Task: estimate the r2SCAN result for CuAl2-type NiZr₂ (under uniaxial strain of -4.5% in the [100] direction).
Answer: DOS within ~0.2 eV of E_F 0.926 states/eV per atom, strain energy E_s 6.834 meV per atom and tension-positive uniaxial stress -2.749 GPa